Computed values

Task: estimate the DFT-PBEsol result for the band of the antisymmetric C-H stretch of CH3 bonded to N (the lower in wavenumber of 2 such; one mode per cell) at the reacting site after the step O-H* + SiMe3(NMe2) → O-SiMe2(NMe2)* + CH4 on amorphous SiO2 surface with 4.1 OH groups per nm² (1.5 nm² cell) (remark: not checked against measurements; one small patch, and a learned potential made the glass; the product may have lower forms).
Answer: infrared intensity (per cell, field normal to the surface) 2.4 km/mol

Task: estimate the r2SCAN+rVV10 result for the band of the bend of OH bonded to two Hf (the 2nd highest in wavenumber of 5 such; one mode per cell) at the reacting site after the step O-H* + HfCl4 → O-HfCl3* + HCl on hydroxylated monoclinic HfO2(-111), with 2.3 terminal OH and 2.3 bridging OH per nm² (1.3 nm² cell) (remark: not checked against measurements; the product may have lower forms).
Answer: infrared intensity (per cell, field normal to the surface) 18 km/mol

Q: What does r2SCAN+rVV10 give for the band of the N-H stretch of hydrogen-bonded NH2 bonded to Al (one mode per cell) at the reacting site after the step N-H* + SiMe3(NMe2) → N-SiMe3* + HNMe2 on AlN(10-10) passivated with one NH2 group on every outermost Al and one H atom on every outermost N (0.9 nm² cell) (remark: not checked against measurements; the product may have lower forms)?
A: The infrared intensity (per cell, field normal to the surface) is 1.0 km/mol.

Q: What does rev-vdW-DF2 give for the band of the bend of GeH bonded to two Si (the lower in wavenumber of 2 such; one mode per cell) at the reacting site after the step H* + H* → H2(g) (with both atoms from the first of two neighbouring top atoms that aren't dimerised (SiH-H and GeH-H); each site atom also has an outer H) on hydrogen-covered 2×1 silicon (001) surface (2.4 nm² cell) (remark: not checked against measurements; the product may have lower forms)?
A: The infrared intensity (per cell, field normal to the surface) is 0.0 km/mol.

Q: What does DFT-PBEsol give for the band of the symmetric N-H stretch of weakly hydrogen-bonded NH2 bonded to Si (one mode per cell) at the reacting site after the step N-H* + HfCp(NMe2)3 → N-Hf(C5H5)(NMe2)2* + HNMe2 on β-Si3N4(0001) with 6.0 NH2 and 6.0 NH per nm² (1.5 nm² cell) (remark: not checked against measurements; the product may have lower forms)?
A: The infrared intensity (per cell, field normal to the surface) is 0.0 km/mol.

Q: What does DFT-PBEsol give for the band of the symmetric C-H stretch of CH2 bonded to C and S (one mode per cell) at the reacting site after the step EtSH → SEt* + H* (EtSH dissociates at a bond to H) on bare Ru(0001) surface (1.0 nm² cell) (remark: not checked against measurements; the product may have lower forms)?
A: The infrared intensity (per cell, field normal to the surface) is 0.0 km/mol.

Q: What does r2SCAN+rVV10 give for the band of the Ge-O stretch of O bonded to Ge and Hf (mixed with the Hf-O stretch of O bonded to Ge and Hf; motion of the slab's own bonds; the lower in wavenumber of 2 such; one mode per cell) at the reacting site after the step O-H* + Hf(NMe2)4 → O-Hf(NMe2)3* + HNMe2 on Ge(100)-(2×1), with one OH and one H on each dimer, and every OH on the same side of the row (1.3 nm² cell) (remark: not checked against measurements; this method's intensities are noisy on Si and Ge, and weak ones by twofold or more; the product may have lower forms)?
A: The infrared intensity (per cell, field normal to the surface) is 3.9 km/mol.

Q: What does rev-vdW-DF2 give for the band of the O-H stretch of hydrogen-bonded OH bonded to two Al (one mode per cell) at the reacting site before the step O-H* + Hf(OMe)4 → O-Hf(OMe)3* + MeOH on surface-hydroxylated α-Al2O3(0001) with bridge-bonded OH at an areal density of 15.3 nm⁻² (1.4 nm² cell) (remark: not checked against measurements)?
A: The infrared intensity (per cell, field normal to the surface) is 0.3 km/mol.

Task: estimate the DFT-PBEsol result for the band of the Ti-F stretch of F bonded to Ti (6 modes per cell) on fluorinated anatase TiO2(001), with 4.7 terminal F per nm² (1.3 nm² cell) (remark: not checked against measurements; the real surface's full reconstruction is left out).
Answer: infrared intensity (per cell, field normal to the surface) 190 km/mol